Calculated properties

[GGA-PBEsol] tetragonal BaRu2SnO6 in P4/mmm, No. 123 (remark: doubtful): R(589 nm) = 19.00 %, n(589 nm) = 2.213, imaginary part of the refractive index at 589 nm = 0.778, n(193 nm) = 1.854, imaginary part of the refractive index at 193 nm = 1.930
[N12] MoCr2InB4 in Pmmm: electronic density of states near the Fermi level (within about 0.2 eV) = 0.556 states/eV per atom
[r²SCAN] orthorhombic Sc4Sb3Se in Cmmm, No. 65, (001) plane strained biaxially by +1%, remaining dimensions unchanged: electronic density of states near the Fermi level (within about 0.2 eV) = 0.306 states/eV per atom, strain energy per atom = 2.381 meV per atom, mean in-plane stress (negative in compression) = 1.645 GPa
[M05] monoclinic Cd2TaN3 in C2/m, No. 12, uniaxially strained by +1.6% along [100]: calculated smallest valence-to-conduction band gap at the same k-point = 2.973 eV
[PET-OMat-S (machine-learned potential)] rhombohedral Y2CoCuO6 in R-3, No. 148 (remark: without LO-TO splitting): highest Γ-point phonon frequency = 574 cm-1
[HSE] cubic TiTaNbCo in F-43m, No. 216 (remark: doubtful: a missing or small moment may come from starting with too little spin, or none): electronic density of states near the Fermi level (within about 0.2 eV) = 0.808 states/eV per atom, Fermi velocity averaged over the Fermi surface = 3.643 10⁵ m/s, isotropic shear modulus μ (Hill approximation) = 67.89 GPa, Young's modulus E in the Hill approximation = 181.2 GPa, elastic stiffness coefficient c11 = 331.2 GPa, elastic stiffness coefficient c12 = 108.7 GPa
[GGA-PBEsol] Ag9Pt in Pmmm: formation enthalpy = 0.01 eV atom⁻¹
[LDA] cubic Fe7InN2 in Fm-3m, No. 225 (remark: doubtful: it includes the strain energy of another functional's geometry): formation enthalpy = -0.23 eV atom⁻¹
[LDA (VWN)] rhombohedral calcium nitride chloride in R-3m, No. 166, [1-100], [11-20] shear strain component = +4.5% (remark: doubtful): conduction-band effective mass = 0.56 mₑ
[MACE-MPA-0 (machine-learned potential)] trigonal ScNbInC in P-3m1, No. 164 (remark: without LO-TO splitting): highest Γ-point phonon frequency = 500 cm-1
[GGA-PBEsol] monoclinic Ni3PdPt4Sn4 in Cm, No. 8: electronic density of states near the Fermi level (within about 0.4 eV) = 0.469 states/eV per atom
[HSE] tetragonal Sr2Pd3CuBi4 in P-4m2, No. 115, uniaxially strained by -2.4% along [100] (remark: doubtful): strain energy per atom = 0.730 meV per atom
[HSE06+D3] trigonal HgB2C8N8 in P-3m1, No. 164, at a pressure of 0.5 GPa: conduction-band effective mass = 1.28 mₑ
[GGA-PBEsol] monoclinic CaPdSi in P21/c, No. 14: elastic Debye temperature θ_D = 336.2 K
[r²SCAN] Gd6As2P3Te in C2/m: total magnetic moment per atom = 3.53 μB/atom
[OFR2] tetragonal Nb2Co4AlGa in I-4m2, No. 119 (remark: doubtful: it includes the strain energy of another functional's geometry): formation enthalpy = -0.26 eV atom⁻¹